r²SCAN+rVV10 gives the reaction SiMe3(NMe2) → SiMe3* + NMe2* (dissociative adsorption) on Ge(100)-p(2×2) with tilted dimers and no adsorbates (surface cell area 1.28 nm²) (remark: this method missed its lab check on barriers) a surface reaction barrier from the adsorbed reactant, E_act of 1.30 eV, a saddle-point energy relative to the separated reactants of -0.15 eV, a reverse barrier of 1.30 eV and an Ea,overall (largest energy increase from any state to a later one) of 1.30 eV.
r²SCAN+rVV10 with PBEsol's Born charges and ε∞ gives TiO2 (rutile) ((100) film clamped to the lattice of SnO2, space group Pnn2, the ideal rutile cell's axes, single domain at 0 K and fixed strain) (remark: this method missed its lab check; the cell is polar, so this may be a frozen ferroelectric's response; undoped rutile TiO2 comes out much too soft) an out-of-plane differential permittivity averaged over fields from −1 to +1 MV/cm of 52.0, an induced out-of-plane polarisation at a field of 1 MV/cm of 4.51 μC/cm² and an electrostatic energy density stored at 1 MV/cm along the film normal of 2.25 J/cm³.
ωB97M-V/SMD//B3LYP-D4 predicts that the second intermediate in the aqueous cleavage of the B-O bond of B(OH)2-OB(OH)2 (a cluster model of B2O3) by acid hydrolysis with H3O⁺ (3 further explicit waters, etchant at 1 mol/L, associative path; at this point: adduct) has a WBI(B–O_leaving) of 0.57, an IAO partial charge of the central B of 0.93 e and an IAO charge on the leaving O of -0.62 e.
DFT (PBEsol) predicts that a 3-atom W cluster on a free monolayer of MoS2, with one top S in 16 missing (lowest form found, unreacted with the surface) (remark: the same calculation in r2SCAN+rVV10 missed its lab check; each separated part has a vacancy of its own; rests on an intact structure that is metastable against reacting with the surface; the flat form isn't level) has an energy gain per atom on clustering of isolated adatoms (positive if clustering is favorable) of 0.52 eV and a detachment energy of one atom to an isolated adatom of 0.87 eV.
HISS predicts that a near-interface hydrogen interstitial in SiO2/Si(001) model 2 (0.1 Å into Si from interface 2, 2 Si bonds at q = +1, 1 Si bonds at q = -1) (remark: one site in one model; includes a wider rearrangement of the stack; the same calculation in HSE06 missed its lab check) has a defect level (+1/0) above EV of silicon of 1.09 eV.
r²SCAN+rVV10 predicts that 5-layer WSe2 with AbA BaB AcA BaB AbA stacking (stacking sequence read from the bottom up, capital letters denote anions) has a vertical distance between the adjacent surface atomic planes of layers 1 and 2, counted from the bottom of 3.267 Å, a vertical distance between the adjacent surface atomic planes of layers 2 and 3, counted from the bottom of 3.273 Å, a vertical distance between the adjacent surface atomic planes of layers 3 and 4, counted from the bottom of 3.273 Å and a vertical distance between the adjacent surface atomic planes of layers 4 and 5, counted from the bottom of 3.267 Å.
HISS predicts that an O vacancy near the interface of monoclinic HfO2(001) on amorphous SiO2 (0.6 Å into the amorphous SiO2 from interface 2, at a site bonded to 1 Hf + 1 Si) (remark: one site in one model; the same calculation in HSE06 missed its lab check) has a Hubbard U of the defect level, U_eff, with q = 0 as the middle charge state of 2.24 eV and a Hubbard U of the defect level, U_eff, with q = -1 as the middle charge state of 0.59 eV.
scalar-relativistic r²SCAN predicts that the isolated neutral Sc–Kr diatomic system (lowest-lying state found, measured from the free-atom dissociation limit) (remark: not checked against measurements) has an interatomic potential energy U(r) at r = 0.6 Å of 763.7 eV, an interatomic potential energy U(r) at r = 0.7 Å of 476.7 eV, an interatomic potential energy U(r) at r = 0.8 Å of 309.8 eV, an interatomic potential energy U(r) at r = 0.9 Å of 203.3 eV, an interatomic potential energy U(r) at r = 1 Å of 134.0 eV and an interatomic potential energy U(r) at r = 1.1 Å of 91.27 eV.
ωB97M-V//ωB97X-D3(BJ) gives gaseous RhCp(cod) (name: (1,5-cyclooctadiene)(cyclopentadienyl)rhodium) an E(cation//cation) − E(cation//neutral) of -0.56 eV.
LAK on r²SCAN geometries gives an O atom (bonded to 1 In, 1 Ga and 1 Zn; 3.31 Å from the defect) at interstitial H (charge -1; as a hydroxyl; nearest metals Ga at 2.4 Å, In at 2.5 Å, Zn at 2.6 Å, In at 2.7 Å and Zn at 2.7 Å) in a-InGaZnO4 cooled at a rate of 270 × 10¹² K/s (remark: such values missed their lab check; a learned potential made the glass; it may ionize in a larger cell; metals trap two of the electrons, and in HSE06 such forms are almost never as stable as charge +1; includes a lasting rearrangement of the glass) a ¹⁷O quadrupolar coupling constant C_Q of 4.85 MHz.
RPBE on r²SCAN geometries gives slip on (112) with slip vector [1-10] in NbAs [No. 109] (interplanar spacing 1.89 Å at the slip plane) (remark: not checked against measurements) an unstable stacking-fault energy, relaxed only along the normal of 2169 mJ/m².
ωB97X-D3(BJ) gives gaseous GeHFCl⁻ (singlet, anion of: chlorofluorogermyl radical) a r(Ge-H) of 1.618 Å, a r(Ge-F) of 1.829 Å, a r(Ge-Cl) of 2.338 Å, a ∠Cl–Ge–F of 97 °, a ∠Cl–Ge–H of 92 ° and a ∠F–Ge–H of 94 °.
rev-vdW-DF2 gives solid Pd(C8H5F3NO)2 (C8H5F3NO has SMILES [O-]C(=Cc1ccccn1)C(F)(F)F) (molecular crystal, space group P-1, Z = 2 in the primitive cell) a mean r(Pd–O) of 1.994 Å, a mean r(Pd–N) of 2.075 Å, a shortest intermolecular carbon–hydrogen contact distance of 2.58 Å, a shortest intermolecular fluorine–hydrogen contact distance of 2.39 Å, a minimum intermolecular C–C distance of 3.49 Å and a shortest intermolecular palladium–carbon contact distance of 3.28 Å.
r²SCAN-D4/SMD//B3LYP-D4 with no outer waters gives the aqueous conversion of [Fe(C4H5O4)(OH)(H2O)4]⁺ (octahedral, sextet, ligand bound by 1 carboxyl O, protonated at carboxyl O) to [Fe(C4H4O4)(H2O)4]⁺ (octahedral, sextet, ligand bound by 2 carboxyl O) (balanced by liquid water; ligand, in any protonation state: succinate) (remark: not checked against measurements) a standard free energy change ΔG° at 25 °C of 11.1 kJ mol⁻¹.
one-shot HSE06 on r²SCAN+rVV10 orbitals and geometries gives a free-standing Hf0.5Zr0.5O2 slab (parent phase: tetragonal P42/nmc, orientation: (101), cation layers: 5) (cations ordered in alternating Hf and Zr planes, 2 H2O added to each face of the 45 Å² surface cell, Miller indices for a 3.6 × 3.6 × 5.2 Å cell) (remark: this method missed its lab check; it may have no barrier to the lower form; sensitive to the arrangement of H; only metastable; the k-mesh can miss a band edge) an ionization energy from the bulk VBM at the surface with the higher vacuum level of 7.99 eV and an ionization energy (IE) from the bulk VBM to the lower of the two faces' vacuum levels of 7.57 eV.
r2SCAN meta-GGA predicts that one F atom captured by the Al monovacancy in NiAl [No. 221] (2-fold Al-coordinated F, one Ni transferred from the Ni to the Al sublattice, relative to the defect-free host, F supplied by HF with H2 as by-product, Al at its elemental chemical potential) (remark: not checked against measurements) has a solution energy without ZPE correction of 3.28 eV and a heat of solution with zero-point correction of 3.21 eV.
rev-vdW-DF2 predicts that the elementary step SiCl3CH2CHCH2* → SiCl2CH2CHCH2* + Cl* at the Ni/Si-terminated (111) surface of NiSi has a stretched Si-Cl bond length in the TS geometry (bond breaking) of 2.27 Å, an imaginary frequency of the transition state (magnitude, rigid slab) of 100 cm-1, a net Bader charge on the adsorbate in the activated complex of -1.35 e and a ZPVE correction to the forward barrier height of -0.03 eV.
PBE0-D3(BJ)//ωB97X-D3(BJ) predicts that the gas-phase dissociative ionization e⁻ + GaMe2I → GaMeI + CH3⁺ + 2 e⁻ (remark: not checked against measurements) has a reaction threshold energy from thermochemistry at 0 K of 13.02 eV.
B3LYP-D4/C-PCM with no outer waters predicts that the aqueous [RuO(HO2)2(O2)(H2O)] complex (trigonal bipyramidal, triplet, ligand bound by 3 O, protonated at O ×2; ligand, in any protonation state: peroxide) (remark: a ligand is largely a radical, so the oxidation state is only formal) has a length of the shortest bond between Ru and the ligand's O of 1.869 Å, a longest bond length from Ru to the ligand's O of 2.035 Å, a Ru–oxo bond length of 1.689 Å and a Ru–O(water) bond distance of 2.145 Å.
transition-state theory on PBE0-D3(BJ) gives the gas-phase reaction SnMe3(NHEt) → SnMe3(NH2) + C2H4 (remark: not checked against measurements) a log10 k∞ (s⁻¹) at 200 °C of -14.3, a log10 k∞ (s⁻¹) at 300 °C of -9.5 and a log10 k∞ (s⁻¹) at 400 °C of -6.1.
rev-vdW-DF2//r²SCAN+rVV10 predicts that bis(ethylcyclopentadienyl)ruthenium adsorbed on a full inhibitor layer of acetylacetone (enol) (bound by Hacac + OH* → C5H7O2* + H2O; 3.0 per nm²), less one molecule per cell, on hydroxylated m-ZrO2(-111) with 4.5 bridging OH/nm² (1.33 nm² surface unit cell) (remark: not checked against measurements; the reference layer relaxed to a lower form) has an E_ads of the molecule (negative = bound) of -0.74 eV.
transition-state theory on optB88-vdW//r²SCAN+rVV10 predicts that the reaction [C2H5O]* + MoOCl4 → Cl* + [C2H5O]MoOCl3 at a full inhibitor layer of ethanol (bound by EtOH + OH* → C2H5O* + H2O; 3.4 per nm²) on a-SiO2 (4.1 OH/nm²) (1.45 nm² supercell, gas pressure 10 Pa) (remark: not checked against measurements; an unconfirmed saddle; one patch of a glass that a learned potential made; the slab has a lower form; with estimated vibrations) has an activation energy of the reaction from the adsorbed state, from the local Arrhenius slope at 400 °C of 1.02 eV, a log10(k/s⁻¹) from the adsorbed state at 400 °C of 4.1, a log10 of the backward rate constant (s⁻¹) at 400 °C of 6.0 and a log10 of the reaction probability at 400 °C of -7.2.
r²SCAN on r²SCAN+rVV10 geometries gives a surface Ir atom (bonded to 9 Ir, and to I and Hf of the adsorbate; 1.2 Å below the adsorbate-free surface's top heavy atom) beside intact adsorbed HfI4 on Ir(111) with one fcc-bound O atom per four top-layer Ir atoms (2×2 periodicity) (coverage 0.98 × 10¹⁴ cm⁻²) (remark: partly dissociated, with a bond stretched by over 18%; at best metastable, as a reacted form is lower; a bond of the surface opens) a ground-state Bader charge of Ir of -0.17 e and an Ir Bader charge (core-hole state, incl. hole charge) of -0.30 e.
r²SCAN on r²SCAN+rVV10 geometries predicts that intact adsorbed EtI on bare TiN (100) substrate (coverage 0.86 × 10¹⁴ cm⁻²) has an electron work function (EWF) with adsorbate of 2.45 eV.